First-principles data

reaction of WF6 with CH3SH to form W(CH3S)F5 and HF in the gas phase by ωB97X-D3(BJ) -> length of the newly formed W–S bond in the first product 2.32 Å, Mayer bond order of the first product's new tungsten–sulfur bond 1.34, net atomic charge of W in the first product by Hirshfeld partitioning 0.85 e, r(H–F) for the bond formed in the second product 0.93 Å, Mayer bond order between the newly bonded H and F atoms in the second product 0.97